Calculated properties

Formula	Space group	Case	Functional	Result
Cu2GaInO4	P-3m1	Zn substituting for In, 1 in 4	DFT-PBEsol	unit-cell parameter a 3.099 Å; cell parameter along the c axis 11.53 Å; average bond length at the dopant site (6 nearest neighbors) 2.085 Å; relative change in mean atomic volume -2.516 %
NbWMo2S8	Pmm2	Se substituting for S (site 4 of 4), 1 in 16	PBE+D3(BJ)	unit-cell parameter a 3.197 Å; lattice parameter b 12.01 Å; cell parameter along the c axis 5.543 Å; average bond length at the dopant site (3 nearest neighbors) 2.548 Å; relative change in mean atomic volume 1.004 %